Computed values

- NiHfSe2 [P3m1]: DFT-r2SCAN ρ 8.50 g/cm^3, E_compound − E_competing phases 147 meV per atom, E_coh per atom 5.04 eV/atom
- TlFeVS4 [I222, no. 23]: DFT-PBEsol ρ 4.47 g/cm^3
- LaZn2In4 [Cmmm]: DFT-PBEsol ρ 7.55 g/cm^3, Fermi-level density of states 0.49 per eV per atom
- Cs3AgGe4 [Pmmn, no. 59]: DFT-r2SCAN ρ 4.46 g/cm^3, E_compound − E_competing phases -34 meV per atom, E_coh per atom 2.83 eV/atom
- Cu2ZrCl6 [R-3, no. 148]: r2SCAN+D4 ρ 3.46 g/cm^3, E_compound − E_competing phases 18 meV per atom
- Ti2W3Tc [P4/mmm, no. 123]: DFT-PBEsol ρ 13.57 g/cm^3, Fermi-level density of states 0.65 per eV per atom
- YHgTlPb [P4_2/mmc, no. 131]: DFT-r2SCAN ρ 11.13 g/cm^3, E_compound − E_competing phases 10 meV per atom, E_coh per atom 2.75 eV/atom, Fermi-level density of states 0.44 per eV per atom
- NaCa2AuBi2 [P3m1, no. 156]: DFT-r2SCAN ρ 7.17 g/cm^3, E_compound − E_competing phases 101 meV per atom, E_coh per atom 2.93 eV/atom, Fermi-level density of states 0.02 per eV per atom
- B2 LaAs: r2SCAN+rVV10 ρ 6.87 g/cm^3, E_coh per atom 5.10 eV/atom, Fermi-level density of states 0.265 per eV per atom [experiment: LaAs (Fm-3m): cohesive energy 1039 kJ/mol (heats of formation)]
- SrNpN3 [Pm-3m, no. 221]: DFT-r2SCAN ρ 8.29 g/cm^3, E_compound − E_competing phases 57 meV per atom, E_coh per atom 5.22 eV/atom
- Ni2Cu7Zn7Al3 [R3m]: DFT-r2SCAN ρ 7.76 g/cm^3, E_compound − E_competing phases 25 meV per atom, E_coh per atom 3.27 eV/atom, Fermi-level density of states 0.26 per eV per atom
- InSeCl [P3m1]: r2SCAN+rVV10 ρ 4.21 g/cm^3, E_compound − E_competing phases 77 meV per atom, E_coh per atom 3.19 eV/atom [experiment: InSeCl (CdCl2 type, R-3m): density 4.52 g/cm³ (experimental density, not X-ray)]
- LuZr3S6 [C2/m, no. 12]: DFT-r2SCAN ρ 5.04 g/cm^3, E_compound − E_competing phases 36 meV per atom, E_coh per atom 5.86 eV/atom, Fermi-level density of states 0.52 per eV per atom
- CsKAu [Cmcm, no. 63]: DFT-r2SCAN ρ 4.07 g/cm^3, E_compound − E_competing phases 18 meV per atom, E_coh per atom 1.89 eV/atom, Fermi-level density of states 0.34 per eV per atom
- BaCuSi2As3 [P-62m, no. 189]: DFT-r2SCAN ρ 4.44 g/cm^3, E_compound − E_competing phases 125 meV per atom, E_coh per atom 3.80 eV/atom
- Hg3TiMoO2F8 [P-1, no. 2]: DFT-r2SCAN ρ 5.95 g/cm^3, E_compound − E_competing phases 2 meV per atom, E_coh per atom 4.04 eV/atom
- SnF3 [Fm-3m, no. 225]: DFT-r2SCAN ρ 3.54 g/cm^3, E_compound − E_competing phases 36 meV per atom, E_coh per atom 4.04 eV/atom
- Pd3PbH [Pm-3m]: DFT-r2SCAN ρ 12.51 g/cm^3, E_compound − E_competing phases 25 meV per atom, E_coh per atom 3.73 eV/atom, Fermi-level density of states 0.61 per eV per atom
- Li3Ca4RhN4 [Cmmm]: DFT-r2SCAN ρ 3.02 g/cm^3, E_compound − E_competing phases 7 meV per atom, E_coh per atom 3.89 eV/atom, Fermi-level density of states 0.09 per eV per atom
- CuScSnS3 [Cmc2_1, no. 36]: DFT-r2SCAN ρ 4.39 g/cm^3, E_compound − E_competing phases 31 meV per atom, E_coh per atom 4.47 eV/atom
- Sr2HgPb [I4/mmm]: r2SCAN+rVV10 ρ 7.49 g/cm^3, E_compound − E_competing phases 36 meV per atom, E_coh per atom 2.63 eV/atom, Fermi-level density of states 0.21 per eV per atom
- HfBH [R-3m]: rev-vdW-DF2 ρ 11.39 g/cm^3, E_compound − E_competing phases -1 meV per atom, Fermi-level density of states 0.11 per eV per atom
- CaNb2WSe6 [P-62m, no. 189]: DFT-r2SCAN ρ 6.27 g/cm^3, E_compound − E_competing phases 7 meV per atom, E_coh per atom 4.97 eV/atom
- CaMgAg4 [Cmmm, no. 65]: DFT-r2SCAN ρ 6.55 g/cm^3, E_compound − E_competing phases 23 meV per atom, E_coh per atom 2.75 eV/atom, Fermi-level density of states 0.37 per eV per atom
- La4PaCoRu [Cc, no. 9]: DFT-r2SCAN ρ 7.96 g/cm^3, E_compound − E_competing phases -7 meV per atom, E_coh per atom 4.97 eV/atom, Fermi-level density of states 0.93 per eV per atom
- Na3As-type Na3P: DFT-r2SCAN ρ 1.81 g/cm^3, E_compound − E_competing phases -176 meV per atom [experiment: density 1.74 g/cm³]
- MgMnB4 [Cmmm, no. 65]: DFT-r2SCAN ρ 3.90 g/cm^3, E_compound − E_competing phases 7 meV per atom, E_coh per atom 5.24 eV/atom, Fermi-level density of states 0.09 per eV per atom
- CaAuN [P42/mmc]: DFT-r2SCAN ρ 7.89 g/cm^3, E_compound − E_competing phases 215 meV per atom, Fermi-level density of states 0.06 per eV per atom
- InSnPS [P3m1, no. 156]: r2SCAN+rVV10 ρ 4.50 g/cm^3, E_compound − E_competing phases 94 meV per atom, E_coh per atom 3.53 eV/atom
- NaBeSi2P [P3m1]: DFT-r2SCAN ρ 2.17 g/cm^3, E_compound − E_competing phases 145 meV per atom, E_coh per atom 3.73 eV/atom
- TiTcRuSb [P4_2/mmc, no. 131]: r2SCAN+rVV10 ρ 10.01 g/cm^3, E_compound − E_competing phases 5 meV per atom, E_coh per atom 5.79 eV/atom, Fermi-level density of states 0.01 per eV per atom
- K2Ba2TeS4 [C2/m, no. 12]: DFT-r2SCAN ρ 3.53 g/cm^3, E_compound − E_competing phases 129 meV per atom, E_coh per atom 3.70 eV/atom